Simulation summary

Q: What does r²SCAN give for an unsupported (111) film with a thickness of 1.78 nm, made of Ir (space group Fm-3m) (8 atomic layers, with 7.8 O atoms/nm² adsorbed in an ordered layer on the top face, 300 K, current along [1-21]) (remark: not checked against measurements)?
A: The width-normalized ballistic conductance is 32.9 G₀/nm, the Sharvin conductance per unit cross section G_Sh/A is 1.43 ×10¹⁵ S/m², the Sharvin conductance per unit area relative to the bulk value is 0.721, the σ/σ_bulk in the constant relaxation time approximation with τ = τ_bulk is 0.540 and the ballistic conductance relative to the clean film along the same crystal direction is 0.852.

Task: estimate the RPBE on rescaled r2SCAN geometries result for a free-standing 1.71 nm thick (100) film of Rh (space group Fm-3m) (9 atomic layers, 300 K, current along [001]) (remark: not checked against measurements).
Answer: width-normalized ballistic conductance 40.3 G₀/nm, Sharvin conductance per unit cross section G_Sh/A 1.80 ×10¹⁵ S/m², Sharvin conductance per unit area relative to the bulk value 0.774 and σ/σ_bulk in the constant relaxation time approximation with τ = τ_bulk 0.591

Q: What does PBEsol on rescaled r2SCAN geometries give for an unsupported (111) film with a thickness of 1.53 nm, made of Co1 Si2 (space group Fm-3m) (15 atomic layers, both faces Si-terminated and cut 0.77 Å above the next Co layer, 300 K, current along [10-1]) (remark: not checked against measurements)?
A: The Sharvin conductance per width G_Sh/W at a Fermi-level offset of -0.2 eV is 16.9 G₀/nm, the Sharvin conductance per width G_Sh/W at a Fermi-level offset of -0.1 eV is 16.0 G₀/nm, the Sharvin conductance per width G_Sh/W at a Fermi-level offset of +0.1 eV is 14.8 G₀/nm and the Sharvin conductance per width G_Sh/W at a Fermi-level offset of +0.2 eV is 12.9 G₀/nm.

Task: estimate the PBEsol on rescaled r2SCAN geometries result for an unsupported (110) film with a thickness of 1.82 nm, made of Al1 Ni1 (space group Pm-3m) (9 atomic layers, with 8.6 F atoms/nm² adsorbed in an ordered layer on the top face, 300 K, current along [001]) (remark: not checked against measurements).
Answer: Sharvin conductance per width G_Sh/W at a Fermi-level offset of -0.2 eV 19.5 G₀/nm, Sharvin conductance per width G_Sh/W at a Fermi-level offset of -0.1 eV 20.8 G₀/nm, Sharvin conductance per width G_Sh/W at a Fermi-level offset of +0.1 eV 21.0 G₀/nm and Sharvin conductance per width G_Sh/W at a Fermi-level offset of +0.2 eV 20.2 G₀/nm